Calculated properties

At the RPBE//r²SCAN+rVV10 level, the etch step HBr(g) → Br (on 1 Hf) + H (on 1 O), with the surface's H-O formed, and O-H parted (HBr splitting its H-Br bond, starting over Hf and O) on hydroxyl-terminated m-HfO2(-111) with 2.3 terminal and 2.3 bridging OH groups per nm² (lateral cell area of 1.31 nm²) (remark: not checked against measurements) shows an adsorption energy before reaction (negative if bound) of 0.04 eV and a reaction energy (from the separated reactants to the product) of -0.94 eV.
At the PBEsol level, the band of the rock of CH3 bonded to Hf (the lower in wavenumber of 2 such; one mode per cell) at the reacting site after the step O-H* + HfCp2Me2 → O-Hf(C5H5)2Me* + CH4 on α-cristobalite SiO2(101) with 4.9 single silanols per nm² (1.6 nm² cell) (remark: such values missed their lab check in r2SCAN+rVV10; the product may have lower forms; less sure, as it couples to atoms that were held) shows a harmonic wavenumber of 573 cm-1.